* Ca2 Fe7 O11 [C2/m, no. 12]: r2SCAN+U theoretical density 5.03 g/cc, ΔE vs. competing phases 12 meV per atom
* CrAlGe [Fdd2]: r²SCAN theoretical density 5.71 g/cc, ΔE vs. competing phases 108 meV per atom, energy of cohesion 3.70 eV/atom, electronic DOS g(EF) 0.40 per eV per atom
* FeSnF5 [I4]: r²SCAN theoretical density 4.09 g/cc, ΔE vs. competing phases 78 meV per atom, energy of cohesion 4.21 eV/atom
* Co1 Mn3 Ni3 Sn1 [Pmm2, no. 25]: GGA-PBE theoretical density 8.22 g/cc, ΔE vs. competing phases 95 meV per atom, energy of cohesion 4.32 eV/atom, electronic DOS g(EF) 0.58 per eV per atom
* P1 Zr2 [I4/mcm, no. 140]: r²SCAN theoretical density 6.38 g/cc, energy of cohesion 6.06 eV/atom, electronic DOS g(EF) 0.504 per eV per atom
* Cs1 Se1 Tl1 [C2/m, no. 12]: r2SCAN+rVV10 theoretical density 6.23 g/cc, ΔE vs. competing phases -70 meV per atom, energy of cohesion 2.89 eV/atom
* orthorhombic NaTaO3 [Pnma, no. 62]: r²SCAN theoretical density 7.15 g/cc, ΔE vs. competing phases -98 meV per atom, energy of cohesion 6.41 eV/atom; vs experiment: density 7.127 g/cm³ (single crystal)
* Cs1 F4 V1 [P4/mmm, no. 123]: r2SCAN+U theoretical density 4.23 g/cc, ΔE vs. competing phases 11 meV per atom
* Bi3 Na5 O10 [C2/m, no. 12]: r²SCAN theoretical density 5.79 g/cc, ΔE vs. competing phases 58 meV per atom, energy of cohesion 3.59 eV/atom
* Fe1 P2 Zr2 [P63/mmc, no. 194], without spin polarization: r²SCAN theoretical density 6.28 g/cc, energy of cohesion 5.66 eV/atom, electronic DOS g(EF) 0.394 per eV per atom
* H6 Mg1 Th2 [I4/mmm, no. 139]: r2SCAN+rVV10 theoretical density 7.63 g/cc, ΔE vs. competing phases 61 meV per atom, energy of cohesion 3.64 eV/atom, electronic DOS g(EF) 0.24 per eV per atom
* C2 Re2 Ta1 [Cmcm, no. 63]: r²SCAN theoretical density 16.81 g/cc, energy of cohesion 7.57 eV/atom, electronic DOS g(EF) 0.364 per eV per atom